Simulation summary

Calculations on an In atom occupying a Mg lattice site in MgO with HSE06 yield a distance from the In atom to its nearest neighbour, O (charge +1) of 2.14 Å, a displacement of the In atom from the lattice site (charge +1) of 0.00 Å, a distance from the In atom to its nearest neighbour, O (charge -1) of 2.35 Å and a displacement of the In atom from the lattice site (charge -1) of 0.00 Å.

Calculations on the band of the Hf-O stretch of OH bonded to Hf (the lower in wavenumber of 2 such; one mode per cell) at the reacting site after the step Hf-O-H* + SiCl4 → Hf-O-SiCl3* + HCl (earlier: HfCl4 binds at O-H and loses Cl as HCl, then H2O replaces the grafted group's Cl with OH, releasing HCl (three times)) on hydroxylated (101) face of α-cristobalite SiO2 with 4.9 OH nm⁻² present as single silanols (1.6 nm² cell) with r²SCAN+rVV10 (remark: the product may have lower forms) yield a mean length of the stretching bonds of 2.010 Å, a Cartesian force constant between the bond's two atoms (along the bond) of 15.6 eV/Å² and a share of the named motion in the band of 74 %.

Calculations on a Si atom occupying a Zn lattice site in ZnInGaO4 (R3m, No. 160) (ordered model, charge +2, no free-carrier scattering, averaged over directions) with HSE06 (partly with r²SCAN force constants) + T-matrix and Boltzmann transport (remark: the same calculation in r2SCAN missed its lab check on dopants that give free carriers; the defect's scattering is probably a little low; the real, disordered material conducts heat much less well) yield a lattice thermal conductivity at 300 K (1e17 defects/cm³) of 25.4 W/(m K), a lattice thermal conductivity at 300 K (1e18 defects/cm³) of 25.1 W/(m K), a lattice thermal conductivity at 300 K (1e19 defects/cm³) of 23.5 W/(m K), a lattice thermal conductivity at 300 K (1e20 defects/cm³) of 17.5 W/(m K) and a lattice thermal conductivity at 300 K (1e21 defects/cm³) of 9.41 W/(m K).

With CCSD(T)//ωB97X-D3(BJ), we obtain for dissociative electron ionisation of an isolated GeH2I2 molecule into GeH2I⁺, atomic iodine and 2 outgoing electrons (remark: not checked against measurements) a thermochemical threshold energy at 0 K of 10.33 eV.

With r²SCAN+rVV10, we obtain for bis(cyclopentadienyl)ruthenium adsorbed on a full inhibitor layer of 3-hexyne (bound by hexyne → C6H9* + ½ H2; 3.2 per nm²), less one molecule per cell, on clean ruthenium (0001) surface (1.57 nm² cell) a shortest distance from the molecule's Ru to an inhibitor's H of 3.11 Å, a height of the precursor's Ru above the undisturbed layer's top heavy atom of 2.3 Å and a net Bader charge of the adsorbed molecule of 0.00 e.

Calculations on the gas-phase reaction CH3NC(CH3)NCO → CH3C(N)NCO + CH3 with ωB97M-V//PBE0-D3(BJ) in PySCF (remark: not checked against measurements) yield a reaction enthalpy at 298 K of 334.3 kJ/mol.

Calculations on GaN (P63mc) with Te on 6.25% of the N sites (2.7×10²¹ cm⁻³) (periodic array of neutral dopants, at the undoped r2SCAN lattice, no spin-orbit coupling) with LAK on r²SCAN geometries (remark: not checked against measurements; its carriers are neither clearly free nor bound; the valence band edge is ill-defined) yield a calculated mean energy of the impurity band in the gap (above the valence band edge) of 0.62 eV, a calculated bottom of the impurity band in the gap (above the valence band edge) of -0.14 eV, a calculated top of the impurity band in the gap (above the valence band edge) of 1.17 eV, a filling of the impurity band in the gap of 100 %, a share on Te of the impurity band in the gap of 39 % and a share on Te's neighbors of the impurity band in the gap of 16 %.

With HSE06 ΔSCF on r²SCAN geometries, we obtain for a Zn atom (neighbours O at 1.98, 1.99, 2.15 and 2.16 Å; H at 1.74 Å; nearest metal Zn at 2.60 Å; 1.74 Å from the defect) at interstitial H (charge -1; as H on metal; nearest metals Zn at 1.7 Å, Zn at 1.7 Å, Zn at 1.8 Å, In at 2.9 Å and Zn at 3.3 Å) in amorphous indium gallium zinc oxide with an atomic ratio of In:Ga:Zn = 5:1:6 (remark: not checked against measurements; a learned potential made the glass; usually not the lowest form at this charge; includes a lasting rearrangement of the glass; without the cell's charged background, about 0.2 eV higher per unit of positive charge) a core-level Zn 2p binding-energy shift (relative to its element's mean in the defect-free film) of 0.17 eV.

With ωB97M-V/SMD//B3LYP-D4 with no outer waters, we obtain for aqueous [MoF(OH)(H2O)4]⁺ (octahedral, quartet) an intrinsic atomic orbital charge on Mo of 1.51 e, an intrinsic atomic orbital charge on the F ligand of -0.67 e, a mean intrinsic atomic orbital charge per water ligand of 0.18 e, an intrinsic atomic orbital charge on the hydroxide ligand of -0.57 e, an intrinsic atomic orbital charge on the most positive H of 0.444 e and a spin population on Mo of 2.80.

Calculations on a N atom occupying an O lattice site neighboring H at an interstitial site in sapphire (Al2O3) (charge 0, C1 symmetry, atom: the defect's H, with 1 N as neighbours) with r2SCAN yield a distance H···O (to the nearest acceptor that the N-H faces) of 1.87 Å, a distance N···O (to the nearest acceptor that the N-H faces) of 2.69 Å and an angle N-H···O (to the nearest acceptor that the N-H faces) of 135 degrees.

With rev-vdW-DF2, we obtain for the reaction Al(CH3CH(CH2)CH3)Cl2* → Al(CH3CH(CH2)CH3)Cl* + Cl* on Al-terminated RuAl(100) (remark: this method puts whole depositions too far uphill) a reaction energy (each species adsorbed separately) of 0.50 eV.

With r²SCAN+rVV10, we obtain for EtOH adsorbed on amorphous HfO2 with 6.7 OH per nm² (coverage 0.84 per nm², intact) (remark: one small patch, and a learned potential made the glass) a deformation energy of the surface of 0.17 eV, a deformation energy of the adsorbate of 0.03 eV, an interaction energy of the deformed adsorbate and surface of -1.33 eV and a nonlocal dispersion term of the adsorption energy of -0.35 eV.

With rev-vdW-DF2, we obtain for surface-bound Cu(CH3CH(CH3)NC(CH3)NC(CH3)CH3) on copper (111) a net Bader charge on the adsorbate of 0.33 e, a work function change on adsorption (one adsorbate per 1.41 nm²) of -1.24 eV and a highest harmonic wavenumber of the adsorbate of 3058 cm-1.

With rev-vdW-DF2, we obtain for the conversion of Pt(CH2CHCH2)* + H* to Pt* + CH3CHCH2* on the Si termination of PtSi(011) (cell axes b < a < c) (remark: this method missed its lab check; the saddle is mainly another motion than the bond's breaking) an activation barrier from the separately adsorbed reactants of 1.50 eV.

With rev-vdW-DF2, we obtain for CO on the mixed aluminum/nickel-terminated NiAl (110) surface a shortest bond from adsorbate C to surface Ni of 1.77 Å and a C-O bond length within the adsorbate of 1.16 Å.

With HSE06 on r²SCAN+rVV10 geometries, we obtain for Ruddlesden-Popper-type Sr2TiO4 ((001) film at -0.5% biaxial strain, space group I4/mmm) (remark: not checked against measurements) a calculated band gap of 3.59 eV.

With HSE06, we obtain for substitutional Mo in Si (charge 0, spin 1, about Td symmetry, nucleus: Si with 4 Si at 2.35 to 2.36 Å, 3.89 Å from the atom with the most spin, mean of 12 alike) (remark: the isotropic part lacks core polarization) a principal ²⁹Si hyperfine value (smallest in size) of -12.9 MHz, a principal ²⁹Si hyperfine value (middle in size) of -13.0 MHz and a principal ²⁹Si hyperfine value (largest in size) of -15.8 MHz.

With PBEsol, we obtain for AlN in the NaCl (B1) structure containing 4.17% magnesium and 4.17% tin on the metal sites (stress-free, one quasi-random Al44Mg2Sn2N48 cell) (remark: the same calculation in r2SCAN+rVV10 missed its lab check) an energy relative to the wurtzite phase of 231.7 meV per formula unit.

Calculations on adsorption system of H2S on hydroxylated ZrO2(-111) (monoclinic phase), 4.5 bridging OH nm^-2 (coverage 0.75 per nm², reacted: split into SH (on Zr) and H (on O), 1 S-H bond opened) with RPBE-D3//r²SCAN+rVV10 (remark: not checked against measurements; other products may be lower) yield a reactive adsorption energy from the gas (negative if exothermic) of -0.99 eV.

With r²SCAN-D4//ωB97X-D3(BJ), we obtain for the polar dissociation of an isolated IrH(CO)4 molecule to Ir(CO)4⁺ and H⁻ by electron impact (remark: not checked against measurements) a thermochemical threshold energy at 0 K of 9.55 eV.

With scalar-relativistic r²SCAN, we obtain for an isolated pair of neutral Fe and Rb atoms (lowest electronic state found, head-on collision, by centre-of-mass energy) (remark: not checked against measurements) a distance of closest approach (at 1 eV) of 2.069 Å, a distance of closest approach (at 3 eV) of 1.839 Å, a distance of closest approach (at 10 eV) of 1.540 Å, a distance of closest approach (at 30 eV) of 1.289 Å, a distance of closest approach (at 100 eV) of 1.022 Å and a distance of closest approach (at 300 eV) of 0.802 Å.

Calculations on a B atom occupying a Ge lattice site in quartz-type GeO2 (in its lowest form at each charge) with HSE06 (remark: not checked against measurements) yield a lowest principal value of the elastic dipole (positive if it expands the crystal) (charge -1, Fermi level at the valence band top) of -7.4 eV, a middle principal value of the elastic dipole (positive if it expands the crystal) (charge -1, Fermi level at the valence band top) of -5.7 eV and a highest principal value of the elastic dipole (positive if it expands the crystal) (charge -1, Fermi level at the valence band top) of -2.5 eV.

Calculations on the gas-phase dissociative ionization e⁻ + AlH(iPr) → AlH⁺ + iPr + 2 e⁻ with ωB97M-V//ωB97X-D3(BJ) (remark: not checked against measurements) yield a thermochemical threshold energy at 0 K of 9.58 eV.

With r²SCAN+rVV10, we obtain for HfCl4 adsorbed on a full inhibitor layer of 1,2-ethanedithiol (bound by ethanedithiol + NH2* → C2H5S2* + NH3; 3.4 per nm²) on NH2/NH-terminated amorphous Si3N4 (4.3 NH2/nm², 4.3 NH/nm²) (1.16 nm² cell) (remark: one patch of a glass that a learned potential made; the reference layer relaxed to a lower form; the slab has a lower form) a shortest distance from the molecule's Hf to an inhibitor's S of 2.81 Å, a height of the precursor's Hf above the undisturbed layer's top heavy atom of 1.4 Å and a net Bader charge of the adsorbed molecule of -0.14 e.

Calculations on vacancy-compensated Ca-doped HfO2 in the antipolar Pbca structure, 6.25% Ca on cation sites, 3.12% V_O on O sites (stress-free, one quasi-random Hf30Ca2O62 cell) with HSE06 on r²SCAN+rVV10 geometries (remark: not checked against measurements) yield an energy relative to the polar Pca21 phase of -14.5 meV per formula unit.

Calculations on the ligand transfer F* + Si(CH3)4 → CH3* + SiF(CH3)3, which hands CH3 to a top Zn atom (originally bonded to 5 F) on ZnF2(110) slab (1.65 nm² cell) with r²SCAN+rVV10 yield a length of the new C-Zn bond in the product of 1.96 Å.

With r²SCAN+rVV10//rev-vdW-DF2, we obtain for splitting of chemisorbed (CH3)3CNH into adsorbed (CH3)3CN and a hydrogen adatom on Si-terminated Mo3Si(110) (remark: the same calculation in rev-vdW-DF2 missed its lab check) an activation barrier from the adsorbed reactant of 1.26 eV.

Calculations on polar o-Hf0.5Zr0.5O2 with 6.25% of the cations replaced by Gd and 1.56% of the O sites left vacant as compensation ((111) film at -3% biaxial strain, one quasi-random Hf15Zr15Gd2O63 cell) with PBEsol (remark: not checked against measurements) yield a lattice constant a of 5.185 Å, a lattice constant b of 5.009 Å and a lattice constant c of 5.061 Å.

Calculations on a 5-layer stack of BN in Ab Bc Ca Ac Cb stacking (sites lettered from the bottom, anions in capitals) with HSE06 on r²SCAN+rVV10 geometries (remark: not checked against measurements) yield a calculated band gap of 5.36 eV.

Calculations on gaseous AlMe2(SiH3) (name: dimethyl(silyl)aluminium) with ωB97M-V//ωB97X-D3(BJ) (remark: not checked against measurements) yield a vertical ionization energy of 9.18 eV, an adiabatic ionization energy of 8.35 eV, an adiabatic electron affinity of 0.35 eV and an anion vertical detachment energy of 1.05 eV.

With ωB97M-V//ωB97X-D3(BJ), we obtain for the entrance-channel complex of Si(OCH3)3(CH2CH2CH3)(g) + Si(OH)(NH2)3(g) → Si(NH2)3(OSi(OCH3)2(CH2CH2CH3))(g) + CH3OH(g) (singlet; second reactant: a molecular model of a silanol on nitride; surface modeled: silicon nitride) (remark: not checked against measurements) an enthalpy at 298 K relative to the separated reactants of -34.1 kJ/mol.

With scalar-relativistic MP2, we obtain for a free pair of neutral phosphorus and lutetium atoms (lowest electronic state found, relative to the separate atoms) (remark: not checked against measurements) an interaction energy (0.45 Å apart) of 2088.4 eV, an interaction energy (0.5 Å apart) of 1506.0 eV, an interaction energy (0.6 Å apart) of 817.7 eV, an interaction energy (0.7 Å apart) of 479.4 eV, an interaction energy (0.8 Å apart) of 296.7 eV and an interaction energy (0.9 Å apart) of 187.8 eV.